DFT results

HSE06 hybrid DFT gives gallium-site lead (PbGa) (site 2 of 4) in In2Ga4P5As (space group P3m1, No. 156) (1 in every 16 substituted) (remark: doubtful) a net spin magnetisation per cell of 0.000 Bohr magnetons and a highest spin moment of any atom of 0.000 Bohr magnetons.

PET-OMat-S (machine-learned potential) gives K2CdGeSeS3 (space group Cm, No. 8) an atomic volume of 27 Å³ per atom.

r2SCAN meta-GGA predicts that Sc3In3Ga2N8 (space group Pm, No. 6) has a lattice constant a of 5.924 angstrom, a cell length b of 3.445 angstrom and a unit-cell edge length c of 11.03 angstrom.

HISS gives a sheet of Zr2TiS3Se3 a computed maximum bandgap in the neighbourhood of the Fermi energy of 1.469 eV and a computed highest occupied to lowest unoccupied eigenvalue gap of 1.469 eV.

HSE06 hybrid DFT predicts that a sheet of Hf2Pt2S3Se5 has a computed maximum bandgap in the neighbourhood of the Fermi energy of 1.389 eV and a computed highest occupied to lowest unoccupied eigenvalue gap of 1.389 eV.

HSE06 hybrid DFT predicts that YCuSi (space group Pmmm, No. 47) has a DOS near E_F (about ±0.4 eV) of 0.356 states/eV per atom.

PET-MAD-S 1.6 (machine-learned potential) gives the (100) surface of CaMgTaN3 (space group P21/m) (11.5 Å film) a surface formation energy of 2.1 J/m2.

HSE06 hybrid DFT predicts that Hf2Rh2Au (space group P4/mbm, No. 127) (remark: doubtful) has a DOS near E_F (about ±0.2 eV) of 0.610 states/eV per atom.

GGA-PBEsol gives AlInGe2O7 (space group Imma, No. 74) a heat of formation of -1.9 eV/atom.

PET-OMat-S (machine-learned potential) gives TaFeAs (space group P-62m, No. 189) a heat of formation of -0.3 eV/atom.

r2SCAN meta-GGA gives Pb substituting for Ag (10-fold site) in CaAg6Ga4 (space group P-6m2) (1 in 18) a DOS near E_F (about ±0.4 eV) of 0.318 states/eV per atom.

rev-vdW-DF2 gives Se substituting for N (site 1 of 3) in TaW4N5 (space group P-6m2) (1 in 20) (remark: doubtful: the cells may differ in a second way, such as a distortion that only some of them made, so their differences needn't come from the stated change) a DOS near E_F (about ±0.4 eV) of 0.417 states/eV per atom.

PBEsol+D3(BJ) predicts that AuBO2 (space group C2/c, No. 15) has a m_e* of 0.76 m_e.

HSE06 hybrid DFT predicts that Pb2SnSe2Te (space group P-3m1) has a computed maximum bandgap in the neighbourhood of the Fermi energy of 0.536 eV and a computed highest occupied to lowest unoccupied eigenvalue gap of 0.536 eV.

r²SCAN+SOC gives cadmium-site bismuth (BiCd) in CdHg2Zn2S5 (space group R3m, No. 160) (1 in every 4 substituted) (remark: doubtful) a substitutional energy of 2.6 eV.

r²SCAN+D3(BJ) gives the TiPtO4 (1 1 0) surface (space group I41md, No. 109) (13.8 Å thick film) an ionization potential of 7.1 eV.

r2SCAN meta-GGA gives the MgPtNiAl (1 1 0) surface (space group F-43m, No. 216) (12.8 Å thick film) a surface formation energy of 1.4 J/m2.

r²SCAN+rVV10 gives the V3C (1 0 0) surface (space group Pnma, No. 62) (8.2 Å thick film) a DOS near E_F (about ±0.2 eV) of 0.836 states/eV per atom.

MACE-MPA-0 (machine-learned potential) gives cobalt-site copper (CuCo) in La3CoSn (space group Pm-3m, No. 221) (1 in every 8 substituted) a substitutional energy of 1.1 eV.

GGA-PBEsol gives the Y2Fe3Si (10-10) surface (space group P63/mmc, No. 194) (8.8 Å thick film) (remark: doubtful: the result may have an error that comes from the set-up or the analysis) a highest spin moment of any atom of 2.073 Bohr magnetons.

r²SCAN+rVV10 gives indium-site mercury (HgIn) (site 1 of 4) in In4Al3PAs6 (space group R3m, No. 160) (1 in every 12 substituted) a substitutional energy of 1.6 eV.

SOGGA predicts that the HfTiGe4 (1 1 0) surface (space group C2/m, No. 12) (11.8 Å thick film) has an electron work function of 4.3 eV.

MEAM (force field) predicts that Co2Ni (space group I4/mmm) has an atomic volume of 11 Å³ per atom.

r2SCAN meta-GGA predicts that the neutral hafnium vacancy (VHf) in HfZrAs2S2 (space group C2, No. 5) (30-atom host supercell) has a DOS near E_F (about ±0.4 eV) of 0.258 states/eV per atom.